| compound | space group | method | remark | E_mix (ref. Mg2ZnSe3 and Cd2ZnSe3, both Cc) [meV per atom] |
|---|---|---|---|---|
| Mg3CdZn2Se6 | P1 | hybrid DFT (HSE06) | doubtful: it includes the strain energy of another functional's geometry | 0.052 |